First-principles data

GdPt₂Si₂(100) surface (P4/nmm), 8.3 Å thick layer
functional: DFT-PBEsol
mean density of states in a window of roughly ±0.2 eV centred on E_F: 0.443 states/eV per atom
spin polarization around the Fermi energy: -20.19 %
max. atomic spin moment m_s: 6.971 μ_B

ScZrRuIr (F4̄3m)
functional: r2SCAN+SOC
mean density of states in a window of roughly ±0.2 eV centred on E_F: 0.240 states/eV per atom

LaNi₈P₂ (C2/m), v_Ni× (next to 9 Ni and 2 P), supercell size: 33 atoms, reference: pure elements
functional: DFT-r2SCAN
formation energy: 1.17 eV

quadruple perovskite LuFe₄Cu₃O₁₂, v_Fe×, 40-atom supercell
functional: DFT-PBEsol
mean density of states in a window of roughly ±0.4 eV centred on E_F: 0.511 states/eV per atom
spin polarization around the Fermi energy: -36.52 %
total spin moment m_s of the cell: 11.75 μ_B
max. atomic spin moment m_s: 1.540 μ_B

Hf₃Ru₄Fe (P4/mmm), v_Hf× (8-fold site), supercell size: 32 atoms, reference: pure elements
functional: PET-OMat-S (machine-learned potential)
formation energy: 4.60 eV

Ca₂MgTeS₂ (Immm)
functional: DSH
threshold energy for strong absorption (10 per micrometer): 4.370 eV
optical reflectance for 589 nm light: 16.16 %
refractive index at 589 nm: 2.344
k at 589 nm: 0.000
refractive index at 193 nm: 2.711
k at 193 nm: 1.532

ScMnRh₂ (P4/mmm), Ti_Sc, substitution level 1/8
functional: MACE-MPA-0 (machine-learned potential)
substitutional energy: 0.22 eV

BaSr₂TiAl₂O₉ (P3̄m1)
functional: DFT-r2SCAN
mean atomic volume: 11.6 A^3/atom

VRu₂Zn (Immm)
functional: PBEsol+DMFT
largest long-lived d-shell local moment in the paramagnetic state: 0.138 μ_B
largest instantaneous d-shell moment m_inst: 1.746 μ_B
mass enhancement factor: 1.199

Ti₄NbAl₅ (Cm), Pb_Al (next to 6 Al, 2 Nb and 4 Ti), substitution level 1/15
functional: r2SCAN+rVV10
remark: doubtful: it includes the strain energy of another functional's geometry
substitutional energy: 1.42 eV

tetragonal Fe₂B, Ga_Fe, substitution level 1/16
functional: HISS
mean density of states in a window of roughly ±0.4 eV centred on E_F: 0.225 states/eV per atom
spin polarization around the Fermi energy: -5.64 %
total spin moment m_s of the cell: 39.59 μ_B
max. atomic spin moment m_s: 2.986 μ_B

Sn₃GeSi₂ (Cm), Sn_Ge×, 36-atom supercell
functional: DFT-r2SCAN
average outward displacement of the defect's nearest neighbors: 0.137 Å
maximum host-atom displacement: 0.138 Å